Calculated properties

With LAK on r²SCAN geometries, we obtain for In-site-doped InGaZnO4 (R3m, Ge/(Ge + In) = 6.25 at.%, N_Ge = 7.7×10²⁰ cm⁻³) (non-SOC calculation, crystal with distinct Ga and Zn layers, ordered array of charge-neutral dopants, undoped lattice constants from r2SCAN) (remark: not checked against measurements) an electron–dopant scattering potential (rms matrix element × cell volume) for states 0.60 Å⁻¹ apart and 1.09 eV from the band edge of 37 eV Å³.
Calculations on the P21/c monoclinic phase of Hf0.5Zr0.5O2 with Mg dopants at 6.25% of cation sites and charge-neutralizing O vacancies at 3.12% of sites (0% biaxial strain relative to the polar phase's (111) plane, lowest-energy orientation for this phase, one Hf15Zr15Mg2O62 SQS cell) with GGA-PBEsol (remark: not checked against measurements; the monoclinic phase is strongly distorted) yield a minimum pseudocubic lattice parameter of 5.068 Å, an intermediate edge length of the pseudocubic cell of 5.153 Å and a longest pseudocubic lattice constant of 5.341 Å.
Calculations on Magnéli phase V5O9 with rev-vdW-DF2 (remark: not checked against measurements; open d shells are described poorly without a U) yield a harmonic-phonon reaction free energy for formation from solid V and O2 gas (200 °C, 1 bar) of -2.208 eV/atom, a harmonic-phonon reaction free energy for formation from solid V and O2 gas (300 °C, 1 bar) of -2.147 eV/atom and a harmonic-phonon reaction free energy for formation from solid V and O2 gas (400 °C, 1 bar) of -2.087 eV/atom.
Calculations on a Zn atom (neighbours O at 1.93, 2.02 and 2.06 Å; H at 1.64 Å; nearest metal Zn at 2.74 Å; 1.64 Å from the defect) at an O vacancy holding one H (charge +1; as H on metal; the missing O was bonded to 2 In and 2 Zn; nearest metals Zn at 1.7 Å, In at 2.5 Å, In at 2.7 Å, Zn at 2.8 Å and Ga at 3.1 Å) in amorphous oxide with a metal composition of In:Ga:Zn = 5:1:3 with LAK on r²SCAN geometries (remark: such values missed their lab check; a learned potential made the glass; includes a lasting rearrangement of the glass; the sign means little, as η is near 1) yield a zinc-67 quadrupolar coupling C_Q of 24.4 MHz and an asymmetry ηQ of the quadrupole coupling tensor of 0.88.
With ωB97M-V//ωB97X-D3(BJ), we obtain for the gas-phase dissociative ionization e⁻ + RuCp(SiH3)(CO) → RuCp(CO) + SiH3⁺ + 2 e⁻ (remark: not checked against measurements) a thermochemical threshold at 0 K of 11.44 eV.
Calculations on Pt on Al's site in wurtzite AlN in P63mc (neutral, 3 unpaired electrons) with r²SCAN + T-matrix (remark: not checked against measurements; leaves out scattering by the defect's spin or reorientation) yield a phonon-scattering resonance frequency f_res of 2.3 THz.
With DD-PBE0, we obtain for H interstitial in amorphous In-Ga-Zn-O (In:Ga:Zn = 4:2:3) (remark: a learned potential made the glass; not checked against measurements; some of its traps are shallow in r2SCAN, and may ionise in a larger cell) a standard deviation over samples of the +1/-1 occupancy level, each charge at its most stable site of 0.25 eV.
With ωB97M-V//ωB97X-D3(BJ), we obtain for the reaction CHF2Br⁺(g) → CF2Br(g) + H⁺(g) (remark: not checked against measurements) a dissociation energy at 0 K of 6.84 eV.
With r²SCAN+rVV10 on rev-vdW-DF2 geometries, we obtain for an ordered monolayer of the phosphonic acid C8H19O3P (R-PO(OH)2 → RPO3H* + H*, R = octyl, H* on a surface anion) on pristine α-Al2O3(0001) (molecular coverage 2.56 nm⁻², 1 per periodic cell) (remark: this kind of calculation missed its lab check; such changes were mostly too negative; protons moved, so the layer isn't quite the equation's product; includes a rearrangement of the surface) a coating-induced work function change Δφ from the vacuum level shift under flat-band conditions of -0.30 eV.
With PBEsol on rescaled r²SCAN geometries, we obtain for a free-standing 0.46 nm diameter [100] nanowire of Mo2N in I41/amd (6 atoms per repeat, as Mo4N2, 300 K, current along the wire) (remark: not checked against measurements; run without spin, though it may be magnetic) a ballistic quantum conductance at ΔEF = -0.2 eV of 2.96 G₀, a ballistic quantum conductance at ΔEF = -0.1 eV of 2.92 G₀, a ballistic quantum conductance at ΔEF = +0.1 eV of 2.00 G₀ and a ballistic quantum conductance at ΔEF = +0.2 eV of 2.00 G₀.
Calculations on the reaction Mo(CO)6 → Mo(CO)5* + CO on O-covered TiN(111) (1 ML O in the sites the next N layer would occupy), 1/3 of the O carrying H (A = 0.93 nm² per cell) with rev-vdW-DF2//r²SCAN+rVV10 (remark: r2SCAN+rVV10 missed its lab check on barriers; the saddle may be that of another motion) yield an activation energy from the adsorbed state of 1.37 eV and a saddle-point energy relative to the isolated reactants of 0.92 eV.
Calculations on an O atom (bonded to 3 In and 1 Zn; 3.53 Å from the defect) at interstitial H (charge -1; as a hydroxyl; nearest metals In at 2.5 Å, In at 2.6 Å, In at 2.6 Å, In at 2.7 Å and In at 3.0 Å) in amorphous In-Zn oxide (In:Zn = 5:1) with r²SCAN (remark: such values missed their lab check; a learned potential made the glass; it may ionize in a larger cell; metals trap two of the electrons, and in HSE06 such forms are almost never as stable as charge +1; includes a lasting rearrangement of the glass) yield a C_Q(¹⁷O) of 3.04 MHz and an asymmetry ηQ of the quadrupole coupling tensor of 0.57.
With r²SCAN+rVV10, we obtain for the reaction SiH2Cl2(g) → SiH2Cl* + Cl* (dissociative adsorption) at the two atoms of one dimer (bare Si and bare Si) on H-covered silicon (001) surface with 2×1 periodicity, apart from the reaction site, containing one Ge atom in the nearest like top-layer site not bonded to the reaction site (A = 2.36 nm² per surface cell) a r(Si-Si), bond formed, in the product geometry of 2.35 Å and a product-state bond length of the newly formed Cl–Si bond of 2.08 Å.
Calculations on N on O's site in amorphous In-Ga-Zn oxide (In:Ga:Zn = 1:4:1) (at an O site originally bonded to Ga at 1.81 Å, Ga at 1.93 Å, Ga at 1.94 Å, Fermi level at the conduction band minimum, against ½N2 and ½O2) with HISS (remark: a learned potential made the glass; not checked against measurements, and a related check on crystals missed; one site in one model) yield a ΔEf (charge +1) of 6.34 eV.
With PBEsol on r²SCAN geometries, we obtain for substitutional tungsten on an titanium site in a-Ti42Si8N50 (site-averaged) (remark: not checked against measurements; a learned potential made the glass; sites were chosen for an easy hop of the host's atom) an impurity–vacancy binding energy with a neighboring V_Ti (positive values mean attraction) of 0.03 eV and an activation barrier for a jump into an adjacent vacant Ti site of 1.69 eV.
With harmonic transition-state theory on r²SCAN+rVV10//rev-vdW-DF2, we obtain for Al(CH3)3Br* → Al(CH3)3* + Br* on Mo(110) (remark: the same calculation in rev-vdW-DF2 missed its lab check on barriers; the path may rise further; only an estimate, as no saddle converged; further bonds break past the saddle) a log10 kb (s⁻¹ per site, unit coverages) at 300 °C of 1.8.
With r²SCAN+rVV10, we obtain for a single Ru adatom on Cu(111) with Zr in a quarter of its top layer (remark: the added element's arrangement is assumed) a closest Zr separation at the diffusion saddle point (lowest-barrier hop) of 2.14 Å, a height above the topmost atom of the clean surface at the saddle point of the lowest-barrier hop of 1.39 Å, a net atomic charge from Bader analysis at the saddle of the easiest hop of -0.66 e and a magnitude of the adatom's Hirshfeld spin moment at the transition state of the lowest-barrier hop of 0.00 μ_B.
With r²SCAN, we obtain for H_O in a-InGaO (In:Ga = 1:2) (H attached to both Ga (1.79 Å) and In (1.79 Å), 2.50 Å from the closest O, charge state q = -1) (remark: a learned potential made the glass; this method's wavenumbers just missed their lab check) a wavenumber of the stiffest harmonic H mode of 1738 cm^-1 and a Bader charge of the hydrogen atom of -0.45 e.
Calculations on Co-substituted polar orthorhombic HfO2 with Co on 3.12% of cation sites and 1.56% of the O sites vacant to compensate it (stress-free, one Hf31CoO63 SQS, most favourable unconstrained ferroelectric reversal path identified in a cell of 32 f.u.) with r²SCAN+rVV10 (remark: not checked against measurements) yield an activation barrier for ferroelectric switching of 57.2 meV per formula unit.
Calculations on La–Ge co-doped polar o-phase Hf0.5Zr0.5O2 (Pca2_1) with La on 6.25% and Ge on 3.12% of cation sites, compensated by vacancies on 1.56% of O sites (zero pressure, single Zr15Hf14La2GeO63 SQS realization, uniform (no nucleation or domain walls) switching via Pbcm with through-plane O displacement past the cations) with r²SCAN+rVV10 yield a mean anion displacement relative to the cations of 0.746 Å and an average dynamical charge per anion along the switching path of -2.03 e.
Calculations on gaseous SiH3(OEt) (name: ethoxysilane) with r²SCAN-D4//ωB97X-D3(BJ) (remark: not checked against measurements) yield an ionisation energy (vertical) of 10.03 eV and an IP_ad of 9.62 eV.
Calculations on an In atom (neighbours O at 2.08, 2.11, 2.20, 2.20 and 2.32 Å; nearest metal Zn at 3.14 Å; 2.27 Å from the defect) at an O vacancy (charge +1; the missing O was bonded to 2 In and 2 Zn; nearest metals Zn at 2.2 Å, In at 2.2 Å, In at 2.3 Å, Zn at 2.5 Å and Zn at 3.5 Å) in amorphous oxide with a metal composition of In:Ga:Zn = 2:1:1 with r²SCAN (remark: a learned potential made the glass; it may ionize in a larger cell; this form is never the stable one in HSE06) yield a s-orbital spin population in the atom's PAW sphere of 0.029 electrons, a p contribution to the atom's net spin in its projector augmented-wave (PAW) sphere of 0.020 electrons and an atomic d spin population ρd within the PAW radius of 0.007 electrons.
Calculations on ClF3 adsorbed on germanium (100)-(2×1) terminated with one H per dimer atom (adsorbed as the whole molecule, 0.78 per square nanometre) with RPBE-D3//r²SCAN+rVV10 (remark: not checked against measurements; at best metastable, as a reacted form is lower in r2SCAN+rVV10) yield an adsorption energy, defined as E(adsorbate/surface) − E(surface) − E(free adsorbate) of -0.58 eV.
Calculations on the reaction MoCl5 → MoCl4* + Cl* at a full inhibitor layer of aniline (bound by aniline + OH* → C6H6N* + H2O; 3.6 per nm²) on native cobalt oxide, modelled as wurtzite CoO(0001) with 5.7 bridging OH/nm² (10 Pa gas pressure, 1.40 nm² cell) with transition-state theory on HSE06-D3(BJ)//r²SCAN+rVV10 (remark: not checked against measurements; from a constrained structure, not a true saddle; its electronic state is in doubt; other bonds change too; the adsorbed precursor is ionized, so this holds only at about one per cell; the product can fall back, so it assumes a further step that takes 1 s; the rate leaves out the wait in a deeper state, so may be far too fast; the top may be a constrained point on the way into the layer; with estimated vibrations) yield a log10(net TOF / s⁻¹) at 250 °C, without competing reactions of 4.1, a log10(net TOF / s⁻¹) at 400 °C, without competing reactions of 4.1 and a log10(net TOF / s⁻¹) at 550 °C, without competing reactions of 4.0.